Calculated properties

bare m-HfO2(-111) surface with HF added (0.8 per nm²), recoil ejection of HfF from the surface, kick along the outward normal to the group HfF as a whole with ligands that it shared with its neighbours, which has 6 Hf-O and 1 F-Hf bonds to the surface and whose Hf lies 1.71 Å below the highest atom, 1.31 nm² cell at 0 K, one trajectory after a recoil of 16.88 eV, the departing fragment being the kicked atoms with any ligands that hung on them, less any that have broken away by r2SCAN molecular dynamics (remark: may be off, as the trajectory didn't conserve energy well) -> magnetic moment within the departing fragment's atomic spheres at 162.01 fs 0.00 μB, magnetic moment within the departing fragment's atomic spheres at 229.96 fs 0.00 μB, magnetic moment within the departing fragment's atomic spheres at 333.13 fs 0.00 μB